compound, system, functional, remark, result
3-atom Ag cluster on the Rh(111) surface, "lowest form found, unreacted with the surface", r2SCAN+rVV10, this method missed its lab check; the slab's magnetism may be an artefact, cluster binding energy per atom vs. separated adatoms on the surface (positive = bound) 0.18 eV; E_detach (one atom to an isolated adatom) 0.36 eV; formation energy per atom relative to the bulk metal 0.13 eV; mean adsorption energy per atom relative to free atoms (positive = exothermic) 3.04 eV
4-atom Mn nanocluster on β-Si₃N₄(101̄0) whose surface holds 4.5 NH₂ and 4.5 NH per nm², "lowest form found, unreacted with the surface", r2SCAN+rVV10, this method missed its lab check; may include a change of the surface itself; its magnetic state differs between methods, cluster binding energy per atom vs. separated adatoms on the surface (positive = bound) 0.93 eV; E_detach (one atom to an isolated adatom) 1.70 eV; mean adsorption energy per atom relative to free atoms (positive = exothermic) 1.59 eV; fragmentation energy into adsorbed clusters of 2 and 2 atoms 2.35 eV
cluster of 3 copper atoms on a (0001)-oriented 4H-SiC substrate passivated with one H per uppermost Si atom, "lowest form found, unreacted with the surface", PBEsol, the same calculation in r2SCAN+rVV10 missed its lab check; rests on an intact structure that is metastable against reacting with the surface; a cluster reacted with the surface in this method, cluster binding energy per atom vs. separated adatoms on the surface (positive = bound) 0.80 eV; E_detach (one atom to an isolated adatom) 1.25 eV
"a 3-atom Sb cluster on bare Si(100), with buckled dimers (p(2×2))", "lowest form found, unreacted with the surface", r2SCAN+rVV10, this method missed its lab check; the intact adatom is only metastable, cluster binding energy per atom vs. separated adatoms on the surface (positive = bound) 0.32 eV; E_detach (one atom to an isolated adatom) -0.54 eV